Computed values

Calculations on Pd on the Ga site (Pd(Ga)) in wurtzite gallium(III) nitride (P6₃mc) (charge +1, spin 1, about C3v symmetry, nucleus: Ga with 4 N at 1.94 to 1.99 Å, 5.14 Å from the atom with the most spin) with PBEsol on HSE06 geometries (remark: the isotropic part lacks core polarization) yield an A_iso(⁶⁹Ga) of -2.79 MHz and an axial hyperfine coupling constant b of ⁶⁹Ga (with A∥ = a + 2b) of 0.03 MHz.